Compound	Symmetry	Case	Method	Result
TiTaCN	P6̄m2	in the unit cell of TaWCN	PBEsol	N(E) within ~0.2 eV of EF 0.773 states/eV per atom
PtTiNbSe₆	P3m1	-	rVV10	N(E) within ~0.2 eV of EF 0.441 states/eV per atom; Voigt–Reuss–Hill shear modulus 23.82 GPa; VRH Young's modulus 60.08 GPa; c11 117.4 GPa; c12 33.47 GPa; c13 21.93 GPa
Cu₃Ba₂O₅	Cmmm	-	optPBE-vdW	N(E) within ~0.2 eV of EF 0.351 states/eV per atom
NiHg	Pm3̄m	under biaxial strain of -2.25% in the (001) plane	WC	N(E) within ~0.2 eV of EF 0.603 states/eV per atom; mean magnitude of the group velocity on the Fermi surface 5.312 10⁵ m/s; energy difference ΔE with respect to the unstrained lattice 3.749 meV atom⁻¹; avg. in-plane stress (+ = tension) -1.870 GPa
Ag₃Zr₂	P4/nmm	-	HSE12s	N(E) within ~0.2 eV of EF 0.526 states/eV per atom
InCo₂PdSb	P3m1	-	LDA	N(E) within ~0.2 eV of EF 0.735 states/eV per atom
ZnCuHfMg	F4̄3m	-	r2SCAN	N(E) within ~0.2 eV of EF 0.370 states/eV per atom; mean magnitude of the group velocity on the Fermi surface 6.755 10⁵ m/s; ħω_p (directional average) 5.534 eV; direction-averaged resistivity scaling figure of merit (ρ0λ) 11.76 10⁻¹⁶ Ω m²
Al₃Mg	Pm3̄m	in the unit cell of MgGa₃	PBEsol	N(E) within ~0.2 eV of EF 0.349 states/eV per atom; ħω_p (directional average) 9.623 eV; direction-averaged resistivity scaling figure of merit (ρ0λ) 7.105 10⁻¹⁶ Ω m²